Computed values

With r²SCAN shifted to the HSE06 gap, we obtain for Ba1 Cu1 Ga1 P2 (space group C2/m) a refractive index at long wavelengths of 3.36, an electronic permittivity of 11.3, a refractive index at 589 nm of 3.97, a birefringence at long wavelengths of 0.097, a birefringence at 589 nm of 0.755 and an onset of direct absorption at 1 per μm of 1.04 eV.
Calculations on C$_{15}$H$_{20}$ClNO$_3$ (space group P$\bar{1}$) with r²SCAN+rVV10 shifted to the HSE06 gap yield a refractive index at long wavelengths of 1.72, an electronic permittivity of 2.95, a refractive index at 589 nm of 1.75, a birefringence at long wavelengths of 0.212, a birefringence at 589 nm of 0.242 and a Abbe number of 29.
Calculations on Bi3TeCl7 (space group P3m1) with r²SCAN shifted to the HSE06 gap + SOC yield a refractive index at long wavelengths of 2.37, an electronic permittivity of 5.60, a refractive index at 589 nm of 2.68, a birefringence at long wavelengths of 0.108, a birefringence at 589 nm of 0.241 and an onset of direct absorption at 1 per μm of 2.52 eV.
Calculations on Ag2 P2 S6 Zn1 (space group C2/c) with r²SCAN+rVV10 shifted to the HSE06 gap yield a refractive index at long wavelengths of 2.53, an electronic permittivity of 6.41, a refractive index at 589 nm of 2.67, a birefringence at long wavelengths of 0.325, a birefringence at 589 nm of 0.385 and a Abbe number of 14.
Calculations on C$_{17}$H$_{13}$BrN$_4$O$_2$ (space group P$\bar{1}$) with r²SCAN+rVV10 shifted to the HSE06 gap yield a refractive index at long wavelengths of 1.89, an electronic permittivity of 3.56, a refractive index at 589 nm of 1.99, a birefringence at long wavelengths of 0.551, a birefringence at 589 nm of 0.715 and a Abbe number of 9.9.
Calculations on SrPaO2N (space group I4/mcm) with r²SCAN shifted to the HSE06 gap yield a refractive index at long wavelengths of 2.15, an electronic permittivity of 4.63, a refractive index at 589 nm of 2.21, a birefringence at long wavelengths of 0.307, a birefringence at 589 nm of 0.340 and a Abbe number of 29.
Calculations on ordered AgTe$_{1.5}$S$_{0.5}$ (space group Cc) with r²SCAN+rVV10 shifted to the HSE06 gap yield a refractive index at long wavelengths of 5.14, an electronic permittivity of 26.4, a refractive index at 589 nm of 3.71, a birefringence at long wavelengths of 0.826, a birefringence at 589 nm of 0.939 and an onset of direct absorption at 1 per μm of 0.80 eV.
With r²SCAN shifted to the HSE06 gap, we obtain for ordered Ge$_{0.25}$Si$_{0.75}$O$_2$ (space group P3$_2$21) a refractive index at long wavelengths of 1.56, an electronic permittivity of 2.43, a refractive index at 589 nm of 1.57, a birefringence at long wavelengths of 0.005, a birefringence at 589 nm of 0.005 and a Abbe number of 81.
Calculations on Cu2MgMn4(PO4)6 (space group P1) with r²SCAN+U shifted to the HSE06 gap yield a refractive index at long wavelengths of 1.81, an electronic permittivity of 3.28, a refractive index at 589 nm of 1.88, a birefringence at long wavelengths of 0.146, a birefringence at 589 nm of 0.166 and a Abbe number of 13.
With r²SCAN shifted to the HSE06 gap, we obtain for Y3AlO6 (space group Cmc21) a refractive index at long wavelengths of 1.87, an electronic permittivity of 3.50, a refractive index at 589 nm of 1.90, a birefringence at long wavelengths of 0.017, a birefringence at 589 nm of 0.018 and a Abbe number of 50.
With r²SCAN+rVV10 shifted to the HSE06 gap, we obtain for C6H10N18O2 (space group P-1) a refractive index at long wavelengths of 1.78, an electronic permittivity of 3.17, a refractive index at 589 nm of 1.83, a birefringence at long wavelengths of 0.443, a birefringence at 589 nm of 0.510 and a Abbe number of 20.
With r²SCAN+rVV10 shifted to the HSE06 gap, we obtain for Bi2 Ca1 Mg1 Sr1 (space group Cmc2$_1$) a refractive index at long wavelengths of 3.33, an electronic permittivity of 11.1, a refractive index at 589 nm of 4.43, a birefringence at long wavelengths of 0.040, a birefringence at 589 nm of 0.466 and an onset of direct absorption at 1 per μm of 1.12 eV.